Computed values

When CrCo2Al [Fm-3m] (+1% biaxial strain in the (111) plane) is calculated with PBEsol, the average volume per atom is 11.4 A^3/atom. When tetragonal N11 Na3 V6 [P4bm] (-1% uniaxial strain along [100]) is calculated with r2SCAN+D3(BJ), the hole effective mass (harmonic mean over directions) is 1.615 m_e, the strain energy Es is 0.295 meV per atom and the uniaxial stress σ (positive in tension) is -0.698 GPa. We ran SevenNet-0+D3(BJ) (machine-learned potential) on tetragonal K1 La1 O6 Sn2 [P4/mmm] and found that its E_f is -2.26 eV atom⁻¹. When monoclinic Ga2 In1 N6 Sc3 [C2] is calculated with r2SCAN, the hole effective mass (harmonic mean over directions) is 0.532 m_e.